Simulation summary

- Ge3N4 (space group P31c), Rh_Ge (site 2 of 2), 1 in 12: LDA total magnetic moment per cell 1 μB, largest local magnetic moment (spin contribution) 0.493 μB
- ordered Cs0.5Rb0.5CdP (space group P-3m1): PET-MAD-S 1.6 (machine-learned potential) compression modulus 32 GPa
- Zr2Co2Au (space group P4/mbm): PBEsol DOS within ~0.2 eV of EF 0.988 states/eV per atom
- MoAl (001) surface (space group Fd-3m), 6.2 Å film: HSE06 DOS within ~0.2 eV of EF 0.429 states/eV per atom
- YScCu2Ga2 (space group P-3m1), (11-20) surface, 8.5 Å film: optB88-vdW DOS within ~0.2 eV of EF 0.777 states/eV per atom
- TiW2NbO8 (010) surface (space group Imm2), 6.9 Å film: PBEsol E_surf 1.11 J/m^2
- Cd2Zn4S3Te3 (space group P3m1), neutral Te vacancy (site 3 of 3), 48-atom cell: HSE06 computed max. energy gap near EF 0.881 eV, computed gap between the highest occupied and lowest unoccupied levels 0.881 eV
- BaPbHf2O6 (space group Imm2): AM05 (remark: doubtful: it includes the strain energy of another functional's geometry) formation enthalpy -2.94 eV per atom